compound, space group, functional, remark, result
orthorhombic InLi5O4, Pbca, hybrid DFT (HSE06), -, energy above the lowest-energy combination of other phases 26 meV per atom
triclinic Al3Be12Mg12Si22P47, P1, LAK, -, energy above the lowest-energy combination of other phases 97 meV per atom
orthorhombic Ti3Te7, Pmmn, r2SCAN+D4, with spin-orbit coupling, energy above the lowest-energy combination of other phases 51 meV per atom
triclinic Dy15AsO24, P1, DFT (r2SCAN), -, energy above the lowest-energy combination of other phases 41 meV per atom
Sc5Ni3, P4/ncc, DFT (r2SCAN), -, energy above the lowest-energy combination of other phases 37 meV per atom; D(E_F) 0.77 per eV per atom
orthorhombic Sn2RbCsI5Br, Pmc2_1, r2SCAN+rVV10, -, energy above the lowest-energy combination of other phases 17 meV per atom
Pd5Pb3, Pmmn, DFT (r2SCAN), -, energy above the lowest-energy combination of other phases 19 meV per atom
trigonal K3Ba70B24O72P23, P-3m1, DFT (r2SCAN), -, energy above the lowest-energy combination of other phases 21 meV per atom
cubic Mo2MgO7, Pa-3, DFT (r2SCAN), -, energy above the lowest-energy combination of other phases 18 meV per atom
tetragonal Ga3NiCu4Te8, P-4, DFT (r2SCAN), -, energy above the lowest-energy combination of other phases 29 meV per atom; cohesive energy 3.20 eV atom⁻¹; D(E_F) 0.22 per eV per atom
hexagonal Hf4TlTe5, P-6m2, r2SCAN+rVV10, with spin-orbit coupling, energy above the lowest-energy combination of other phases 37 meV per atom
tetragonal ThSr2Si4O12, P4/nbm, DFT (r2SCAN), -, energy above the lowest-energy combination of other phases 31 meV per atom
Hf9C4N6, P-1, DFT (r2SCAN), -, energy above the lowest-energy combination of other phases 27 meV per atom; cohesive energy 7.70 eV atom⁻¹
NaSn2Sb2, R-3m, r2SCAN+rVV10, -, energy above the lowest-energy combination of other phases -6 meV per atom; D(E_F) 0.42 per eV per atom
orthorhombic AgCsSiTe3, Cmcm, r2SCAN+rVV10, -, energy above the lowest-energy combination of other phases 45 meV per atom
Zr12CdTlC6Te4, P-6, DFT (r2SCAN), -, energy above the lowest-energy combination of other phases 22 meV per atom; D(E_F) 0.19 per eV per atom